DFT results

Crystal & Case & Method & Remark & Average atoms-in-molecules (AIM) charge per cation in cation layer 7 [e] & Average atoms-in-molecules (AIM) charge per cation in cation layer 8 [e] \\
\hline
a shorted capacitor of polar (Pca21) Hf0.5Zr0.5O2 (001) between Ti-ended TiN(111) electrodes & 8 cation planes thick, ordered alloy, rock-salt TiN strained to fit the film, abrupt single-domain model, polarization counted from cubic fluorite, with Zr in place of all the outermost cations at its top interface, polarized toward the top interface, planes counted from the interface that the polarization points away from & r²SCAN+rVV10 & not checked against measurements & 2.63 & 1.88 \\
a shorted capacitor of wurtzite Al0.67Sc0.33N (0001) between Mo(110) electrodes & 8 cation planes thick, ordered alloy with zigzag chains of the rarer cation, bcc Mo strained to fit the film, single domain, with Y in place of all the outermost cations at its top interface, polarized away from the top interface, planes counted from the interface that the polarization points away from & r²SCAN+rVV10 & not checked against measurements & 2.22 & 2.01 \\
IrAl(110)/w-ZnO(0001)/IrAl(110) heterostructure under short-circuit boundary conditions & monodomain film of 8 cation layers, abrupt interfaces, IrAl in the CsCl structure strained to match it, layer 1 at the tail of the polarization vector & r²SCAN+rVV10 & not checked against measurements; the electrode is strained by up to 6.5%; an electrode reconstructed & 1.27 & 1.00 \\
short-circuited Pd(001)/wurtzite AlN(0001)/Pd(001) capacitor & film: 8 cation layers, single domain, electrodes: FCC Pd strained to film, interfaces: abrupt, layer numbering: ascending in the direction of P & r²SCAN+rVV10 & not checked against measurements & 2.39 & 2.31 \\